Computed values

LaBi2 (Cmcm) was studied in r²SCAN+rVV10, where its formation energy per atom equals -0.88 eV/atom.
CsV(C2O4)2·6H2O (C2/m) was studied in r²SCAN+U+rVV10, where its computed energy gap equals 2.17 eV.
Within r²SCAN+rVV10, rhombohedral CsTl2SbCl6 (R3) is found to have a formation energy per atom of -1.36 eV/atom.
tetragonal Hf4Zn (I4/mmm) was studied in r2SCAN, where its interband contribution to ε_2 at 0.5 eV equals 47, its interband contribution to ε_2 at 0.75 eV equals 40, its interband contribution to ε_2 at 1 eV equals 38, its interband contribution to ε_2 at 1.25 eV equals 30, its interband contribution to ε_2 at 1.5 eV equals 24 and its interband contribution to ε_2 at 2 eV equals 17.
Within r²SCAN+rVV10, monoclinic C14H10CoN8O2 (C2/m) is found to have a computed direct band gap of 1.59 eV.
Within r²SCAN shifted to the HSE06 gap, trigonal KNaHfF6 (P-31c) is found to have a refractive index in the long-wavelength limit of 1.38, an optical permittivity ε_opt of 1.92, a n(589 nm) of 1.39, an optical anisotropy Δn in the long-wavelength limit of 0.012, a double refraction for 589 nm light of 0.012 and a ν_d of 92.
orthorhombic Zn2CrN3 (Cmc21) was studied in r²SCAN + SOC, where its μ_orb of Cr (spins ∥ b) equals -0.011 μB and its orbital contribution to the Cr magnetic moment with spins oriented along the c axis equals -0.012 μB.
rhombohedral Ag4Bi3InS8 (R-3m) was studied in r2SCAN, where its onset of interband transitions equals 1.65 eV, its solar absorptance α_s (opaque) equals 57 %, its visible light transmittance of a 10 nm film equals 26 %, its width of the hyperbolic region equals 0.00 eV and its mean imaginary part of the interband dielectric function from 800 to 2500 nm equals 0.12.
Within r2SCAN, triclinic Ag6In3Ga2 (P-1) is found to have an average net Bader charge per Ag atom of -0.24 e, an average net Bader charge per In atom of 0.33 e and an average net Bader charge per Ga atom of 0.22 e.
Within r2SCAN, Ca2Pt4Ge3P (P-4m2) is found to have a ρλ along the worst axis of 74.6 ×10⁻¹⁶ Ω m².
Within r²SCAN+rVV10, Na2Pb2InBr7 (Imm2) is found to have an atomic volume of 34.6 Å^3/atom.
Ce2Ge3O9 (P-1) was studied in r²SCAN+U, where its atomic volume equals 12.4 Å^3/atom.
cubic CaLaAgZn (F-43m) was studied in r2SCAN, where its formation energy per atom equals -0.31 eV/atom.
tetragonal RbAgPb2Cl7 (I-4m2) was studied in r²SCAN+rVV10, where its nearest-neighbour bond length d(Ag–Cl) equals 2.72 Å, its nearest-neighbour bond length d(Pb–Cl) equals 2.73 Å and its nearest-neighbour bond length d(Rb–Cl) equals 3.60 Å.
Within HSE06, HgNi2I6 (P-31m) is found to have a largest unsigned sphere-projected magnetic moment among nickel sites of 1.56 μB.
Within r2SCAN, orthorhombic K2SiN2 (Ibam) is found to have an average net Bader charge per K atom of 0.79 e, an average net Bader charge per Si atom of 3.08 e and an average net Bader charge per N atom of -2.33 e.
Within r2SCAN, monoclinic RbNb(AsO4)2 (C2/m) is found to have a rubidium electric field gradient (V_zz) of -3.60 ×10²¹ V/m², a Rb quadrupolar asymmetry parameter η_Q of 0.57, a magnitude of e²qQ/h at the Rb site of 11.6 MHz, a highest nuclear quadrupole resonance frequency of rubidium of 6.12 MHz, a niobium electric field gradient (V_zz) of 3.44 ×10²¹ V/m² and a Nb quadrupolar asymmetry parameter η_Q of 0.91.
Within r²SCAN shifted to the HSE06 gap, Rb2Mo2O7 (Ama2) is found to have an E_onset (direct absorption, α = 1/μm) of 4.91 eV, a computed energy difference ΔE (absorption onset minus band gap) of 0.07 eV, an E_onset (direct absorption, α = 10/μm) of 5.03 eV, an absorption coefficient at 589 nm from direct transitions of 0.00 per μm and an ideal solar cell efficiency for a 0.5 μm thick absorber with direct absorption only of 0.0 %.
Within r2SCAN, tetragonal Y5Ir4In (P4/mmm) is found to have a plasma frequency of 3.94 eV, a root-mean-square Fermi velocity of 5.66 ×10⁵ m/s, a ρλ of 20.6 ×10⁻¹⁶ Ω m², a plasma frequency along the direction where it is lowest of 3.90 eV, a largest principal value of ω_p of 4.01 eV and a figure of merit ρλ along the optimal transport axis of 19.5 ×10⁻¹⁶ Ω m².
Within r2SCAN, monoclinic Hf4Co2Al5 (P2/m) is found to have a total magnetic moment per atom of 0.00 μ_B/atom.
Within r²SCAN+U, triclinic CuZnP2O7 (P-1) is found to have an energy above the ground-state hull of 10 meV per atom and a mass per unit volume of 4.10 g/cm^3.
monoclinic K2Y2ZrSe6 (C2/m) was studied in r²SCAN+rVV10, where its density-of-states mass of conduction electrons equals 1.2 mₑ, its N_c at 300 K equals 3.5e+19 cm⁻³, its ΔE to next CB equals 0.26 eV, its effective mass of holes equals 0.66 mₑ, its m*_DOS,h equals 1.3 mₑ and its effective DOS N_v (T = 300 K) equals 3.8e+19 cm⁻³.
Within r2SCAN, tetragonal Ta2NbMo5 (I4/mmm) is found to have a formation energy per atom of -0.15 eV/atom.
Within r2SCAN, tetragonal ScMnSi (P4/nmm) is found to have a plasma frequency of 1.75 eV, a root-mean-square Fermi velocity of 1.66 ×10⁵ m/s, a ρλ of 27.7 ×10⁻¹⁶ Ω m², a plasma frequency along the direction where it is lowest of 1.62 eV, a largest principal value of ω_p of 1.99 eV and a figure of merit ρλ along the optimal transport axis of 22.2 ×10⁻¹⁶ Ω m².